DFT results

* TaWO<sub>5</sub> (#15): r2SCAN+U magnetization M 0.00 μ_B/atom
* PbS (#130): r2SCANh magnetization M 0.00 μ_B/atom
* PdIn<sub>2</sub> (#221): r²SCAN magnetization M 0.00 μ_B/atom
* ScTi<sub>7</sub>N<sub>8</sub> (#225): r²SCAN magnetization M 0.00 μ_B/atom
* K<sub>4</sub>Zn<sub>5</sub>W<sub>6</sub>O<sub>25</sub> (#146): r²SCAN magnetization M 0.00 μ_B/atom
* Zr<sub>24</sub>Sn<sub>7</sub>RuO<sub>64</sub> (#8): r²SCAN magnetization M 0.00 μ_B/atom
* A-Nd<sub>2</sub>O<sub>3</sub>: r²SCAN (remark: 4f moments left out) magnetization M 0.00 μ_B/atom
* RbBiO<sub>3</sub> (#227): r²SCAN magnetization M 0.00 μ_B/atom
* Ba<sub>2</sub>BiInSe<sub>5</sub> (#62): r2SCAN+rVV10 magnetization M 0.00 μ_B/atom
* SrTa<sub>2</sub>Sb<sub>2</sub>O<sub>9</sub> (#155): r²SCAN magnetization M 0.00 μ_B/atom
* La<sub>2</sub>NiRuGe<sub>2</sub> (#115): r²SCAN (remark: the magnetic order is undecided) magnetization M 0.09 μ_B/atom
* La2MgPtO6 (P21/c): r2SCAN+rVV10 magnetization M 0.00 μ_B/atom